formula; case; functional; remark; result
gaseous SnCl(NH2)3; name: triamidochlorotin; ωB97M-V//ωB97X-D3(BJ); not checked against measurements; "ionisation energy (vertical) 9.99 eV; ionization energy (adiabatic) 8.87 eV; adiabatic EA 0.81 eV; anion vertical detachment energy 2.39 eV"
gaseous BH3(NMe3); name: trihydrido(trimethylamine)boron; CCSD(T)//ωB97X-D3(BJ); not checked against measurements; "ionisation energy (vertical) 10.38 eV; ionization energy (adiabatic) 8.84 eV"